Computed values

Calculations on Al(CH3)F on the (211) surface of rhodium with r2SCAN+rVV10//rev-vdW-DF2 (remark: the same calculation in rev-vdW-DF2 missed its lab check; some starts fell apart, so it may be short-lived; the slab's lower magnetic state isn't used) yield a formation energy (reference phases: Al(s), CH4(g), HF(g), H2(g)) of -3.05 eV. Calculations on a C vacancy near the interface of SiO2 on 4H-SiC(1-100) (5.6 Å into the 4H-SiC from interface 1, at a site bonded to 4 Si, Fermi level at the VBM of 4H-SiC, against graphite) with r²SCAN (remark: one site in one model; not checked against measurements) yield an E_f (q = +2) of 2.29 eV, an E_f (q = +1) of 3.38 eV, an E_f (q = 0) of 4.78 eV and an E_f (q = -1) of 6.98 eV. With HSE, we obtain for interstitial fluorine in amorphous indium gallium zinc oxide (In:Ga:Zn = 1:4:1) (fluoride when the charge is -1, with F bonds of 1.98 Å to Ga, 2.20 Å to In and 2.32 Å to a second Ga, Fermi level at the CB minimum, μ_F taken from ½F2) (remark: a learned potential made the glass; not checked against measurements; one site in one model; includes a lasting rearrangement of the glass) an E_f (q = -1) of -3.63 eV. With HISS, we obtain for nitrogen substituting for oxygen in amorphous indium gallium zinc oxide (In:Ga:Zn = 3:2:1) (O site with d(O–Ga) = 1.84 Å and d(O–In) = 2.08, 2.11 Å in the defect-free cell, εF at CBM, μ = ½E(N2) and ½E(O2)) (remark: a learned potential made the glass; not checked against measurements, and a related check on crystals missed; one site in one model) an E_f (q = +1) of 5.79 eV and an E_f (q = -1) of 4.25 eV. With r2SCAN+rVV10//rev-vdW-DF2, we obtain for SiFI2 adsorbed on CsCl-type RuSi(110) with Ru/Si termination (remark: the same calculation in rev-vdW-DF2 missed its lab check) a ΔE_form (ref. HF(g), SiH4(g), HI(g), H2(g)) of -4.94 eV. With RPBE//rev-vdW-DF2, we obtain for CH on Si-terminated NbSi2(10-12) (remark: the same calculation in rev-vdW-DF2 missed its lab check) a ΔE_form (ref. CH4(g) and H2(g)) of 1.12 eV. Calculations on Ti(CH3)(NH)Cl3(ads) on TiN(100) with N/Ti termination with optB88-vdW//rev-vdW-DF2 (remark: the same calculation in rev-vdW-DF2 missed its lab check) yield an energy of formation from Ti(s), CH4(g), HCl(g), NH3(g) and H2(g) of -6.77 eV. Calculations on a hole-induced peroxide defect (self-trapped holes, net charge +2) in amorphous In-Ga-Zn oxide of atomic ratio In:Ga:Zn = 10:1:1 (EF at the conduction band minimum, pristine-film reference, on atoms within a few Å of an O site with states at the VBM (original first shell: 1 Zn at 1.99 Å, 2 In at 2.00 and 2.05 Å)) with DD-PBE0 (remark: a learned potential made the glass; not checked against measurements, and a related check on crystals missed; one site in one model; includes a lasting rearrangement of the glass) yield an E_f (q = +2) of 3.15 eV. Calculations on the Ta(HCl)NCl3 adsorbate on an ε-TaN(10-11) slab with N termination with rev-vdW-DF2 (remark: this method missed its lab check; some starts fell apart, so it may be short-lived) yield a formation energy (reference phases: Ta(s), HCl(g), NH3(g), H2(g)) of -7.28 eV. Calculations on N atom adsorbed on Ru(0001) at a CH precoverage of 9.8 nm⁻² (1.02 nm² surface supercell) with r2SCAN+rVV10//rev-vdW-DF2 (remark: the same calculation in rev-vdW-DF2 missed its lab check on clean surfaces) yield a ΔE_form (ref. NH3(g) and H2(g)) of 0.45 eV and a ΔE_ads relative to the clean surface (positive = weaker adsorption) of 0.83 eV. Calculations on atomic C adsorbed on Hf/N-terminated HfN(100) with optB88-vdW//rev-vdW-DF2 (remark: the same calculation in rev-vdW-DF2 missed its lab check; the program warned about an electronic state) yield a ΔE_form (ref. CH4(g) and H2(g)) of 2.59 eV. With HSE, we obtain for one N atom replacing one O atom in amorphous In-Zn oxide (In:Zn atomic ratio 1:5) (mean over 3 sites with 4 Zn around the defect's anion, Fermi level at the conduction band minimum, against ½N2 and ½O2) (remark: a learned potential made the glass; not checked against measurements, and a related check on crystals missed) an E_f (q = -1) of 4.20 eV. Calculations on SiF3 on Si-terminated TaSi2(10-12) with optB88-vdW//rev-vdW-DF2 (remark: the same calculation in rev-vdW-DF2 missed its lab check) yield a ΔEf (vs. HF(g), SiH4(g), H2(g)) of -4.62 eV. Calculations on a-In-Ga-O (In:Ga = 2:1) containing an H_i defect (mean over 7 sites with 2 In around the hydroxyl's O, Fermi level at the conduction band minimum, against ½H2) with HSE (remark: a learned potential made the glass; not checked against measurements) yield an E_f (q = +1) of -1.08 eV. With optB88-vdW//rev-vdW-DF2, we obtain for CH3N(C)CH2C(CH)O on the (111) surface of nickel (remark: the same calculation in rev-vdW-DF2 missed its lab check) a ΔE_form (ref. CH4(g), NH3(g), H2O(g), H2(g)) of 5.48 eV. Calculations on the molecular N2 interstitial defect in amorphous InGaO (In/Ga = 3/1) (adjacent to a void, where the charge 0 state is an N2 molecule with no metal bound to either N, Fermi energy at the conduction band edge, relative to gaseous N2) with HSE (remark: a learned potential made the glass; not checked against measurements; without dispersion; one site in one model) yield an E_f (q = 0) of 1.53 eV. With optB88-vdW//rev-vdW-DF2, we obtain for CH/C54-TiSi2(111) (Si-terminated) (remark: the same calculation in rev-vdW-DF2 missed its lab check) a ΔE_form (ref. CH4(g) and H2(g)) of 1.12 eV. With r²SCAN, we obtain for a substitutional fluorine impurity (F_O) in amorphous InGaZnO4 (EF at CBM, vs. ½F2 and ½O2, original O-site coordination: 1 Ga (1.91 Å) + 3 In (2.14, 2.26, 2.33 Å)) (remark: a learned potential made the glass; not checked against measurements; one site in one model) an E_f (q = +1) of -1.10 eV and an E_f (q = -1) of 1.43 eV. Calculations on interstitial fluorine in amorphous indium gallium zinc oxide (In:Ga:Zn = 2:3:1) (site where it relaxes to a fluoride ion in charge state -1, F coordinated to two In atoms at 2.22 and 2.29 Å, EF at the CBM, relative to ½F2) with HSE06 (relaxed in HSE06) (remark: a learned potential made the glass; not checked against measurements; one site in one model) yield an E_f (q = -1) of -3.60 eV. Calculations on near-interface V_Si in a SiO2/Si0.75Ge0.25(110) stack (Si0.75Ge0.25 strained to Si) (4.5 Å into the Si0.75Ge0.25 from interface 2, at a site bonded to 1 Ge + 3 Si, Fermi level at the VBM of Si0.75Ge0.25, against Si) with HSE (remark: one site in one model; a nearby site is lower; a lower state of another sort isn't counted; not checked against measurements) yield an E_f (q = -2) of 4.82 eV. With HISS, we obtain for a-Ga-Zn-O (Ga:Zn = 2:1) containing an F_i defect (at a site where it rests at charge -1 as a fluoride ion, with F bonded to Ga at 1.87 Å, Fermi level at the conduction band minimum, against ½F2) (remark: a learned potential made the glass; not checked against measurements; one site in one model) an E_f (q = -1) of -4.27 eV. Calculations on AlHCl adsorbate on the aluminum-terminated (001) face of θ-CuAl2 with rev-vdW-DF2 (remark: this method missed its lab check) yield an energy of formation from Al(s) and HCl(g) of -1.70 eV. With HSE06 (relaxed in HSE06), we obtain for fluorine substituting for oxygen in amorphous indium gallium zinc oxide (In:Ga:Zn = 3:1:1) (O site with d(O–Ga) = 1.86 Å, d(O–Zn) = 2.06 Å and d(O–In) = 2.34, 2.48 Å in the defect-free cell, εF at CBM, μ = ½E(F2) and ½E(O2)) (remark: a learned potential made the glass; not checked against measurements; one site in one model) an E_f (q = +1) of -1.65 eV and an E_f (q = -1) of 0.65 eV. With rev-vdW-DF2, we obtain for SiHF/MoSi2(10-11) (hexagonal phase, Si termination) (remark: this method missed its lab check) a ΔEf (vs. HF(g), SiH4(g), H2(g)) of -1.94 eV. With rev-vdW-DF2, we obtain for CH3CNHCH2(ads) on NiSi(111) with Ni/Si termination (remark: this method missed its lab check) a ΔEf (vs. CH4(g), NH3(g), H2(g)) of 2.29 eV. With RPBE//rev-vdW-DF2, we obtain for Mo(OH) on the (110) surface of molybdenum (remark: the same calculation in rev-vdW-DF2 missed its lab check) a reaction energy of formation from solid molybdenum, gaseous H2O and gaseous H2 of 0.36 eV. Calculations on SiClI2 adsorbed on the Si-terminated TiSi(210) surface (b < c < a) with RPBE//rev-vdW-DF2 (remark: the same calculation in rev-vdW-DF2 missed its lab check; some starts fell apart, so it may be short-lived) yield a ΔE_form (ref. HCl(g), SiH4(g), HI(g), H2(g)) of -2.82 eV. With HISS, we obtain for fluorine substituting for oxygen in amorphous indium gallium zinc oxide (In:Ga:Zn = 1:3:6) (EF = EC, relative to ½F2 and ½O2, O site with neighbors Zn (1.92 Å), Zn (1.97 Å), Ga (2.03 Å) and In (2.23 Å) in the pristine host) (remark: a learned potential made the glass; not checked against measurements; one site in one model; the ion has left its site, so it's more like an interstitial near a neutral vacancy) an E_f (q = -1) of 0.11 eV. With rev-vdW-DF2, we obtain for CH adsorbed on Ir(111) precovered with 9.7 F per nm² (1.03 nm² cell) (remark: this method missed its lab check on clean surfaces) a ΔE_form (ref. CH4(g) and H2(g)) of 0.55 eV and a ΔE_ads relative to the clean surface (positive = weaker adsorption) of 0.14 eV. With rev-vdW-DF2, we obtain for adsorbed OH on Al-terminated RuAl(100) carrying 20.5 pre-adsorbed O per nm² (1.07 nm² surface supercell) (remark: this method missed its lab check on clean surfaces; the surface itself rearranges; the layer rearranges into a higher form than its reference, and a lower one may exist; an adsorbed state may be short-lived; the layer has a lower arrangement that the search missed; may include a further rebuilding of the surface) a ΔE_form (ref. H2O(g) and H2(g)) of -2.55 eV and a ΔE_ads relative to the clean surface (positive = weaker adsorption) of -1.19 eV. Calculations on interstitial H near the interface of Al2O3 on GaN(0001) (5.1 Å into the amorphous Al2O3 from interface 1, the Ga face, (0001), of GaN against Al2O3, bonded to 1 O at charge +1, bonded to 1 Al at charge -1, Fermi level at the VBM of GaN, against H2 molecules) with r²SCAN (remark: one site in one model; not checked against measurements) yield an E_f (q = -1) of 2.92 eV. With HSE06 (relaxed in HSE06), we obtain for N on O's site in amorphous In-Zn oxide (In:Zn = 1:1) (at an O site originally bonded to Zn at 1.86 Å, Zn at 1.88 Å, In at 2.07 Å, Fermi level at the conduction band minimum, against ½N2 and ½O2) (remark: a learned potential made the glass; not checked against measurements, and a related check on crystals missed; one site in one model) an E_f (q = +1) of 5.17 eV and an E_f (q = 0) of 4.32 eV.